HSE06 gives C on N's site next to a vacancy of N in BN in F-43m (charge +1, spin 1/2, about Cs symmetry, nucleus: B with 3 N at 1.48 to 1.49 Å, 2.92 Å from the atom with the most spin, mean of 2 alike) (remark: in a test radical the isotropic part was over 25% off the all-electron value) a ¹¹B Fermi contact term A$_{iso}$ of 15.6 MHz and a ¹¹B anisotropic hyperfine constant b (A∥ = a + 2b) of 10.4 MHz. DD-PBE0 on HSE06 geometries predicts that B on Si's site next to interstitial Li in alpha-quartz SiO2 in P3221 (charge +1, spin 1/2, about C1 symmetry, nucleus: B with 3 O at 1.35 to 1.41 Å, part of the defect, 2.49 Å from the atom with the most spin) has a ¹¹B Fermi contact term A$_{iso}$ of -0.19 MHz, a ¹¹B anisotropic hyperfine constant b (A∥ = a + 2b) of 1.33 MHz, an e²qQ/h for ¹¹B of 3.68 MHz and a spin density integrated over the atom's Voronoi cell of -0.002 electrons. HSE06 gives a defect pair of fluorine at the nitrogen position and boron at the gallium position in GaN (charge +1, spin 1/2, about C1 symmetry, nucleus: B with 3 N at 1.53 Å, part of the defect, 3.71 Å from the atom with the most spin) (remark: this charge is never the stable one; in a test radical the isotropic part was over 25% off the all-electron value) a ¹¹B Fermi contact term A$_{iso}$ of -0.47 MHz and a ¹¹B anisotropic hyperfine constant b (A∥ = a + 2b) of 0.54 MHz. HSE06 gives B on Al's site next to interstitial N in wurtzite AlN in P63mc (charge 0, spin 1/2, about Cs symmetry, nucleus: B with 4 N at 1.51 to 1.64 Å, part of the defect, 1.51 Å from the atom with the most spin) (remark: in a test radical the isotropic part was over 25% off the all-electron value) a ¹¹B Fermi contact term A$_{iso}$ of -18.4 MHz and a ¹¹B anisotropic hyperfine constant b (A∥ = a + 2b) of 2.51 MHz.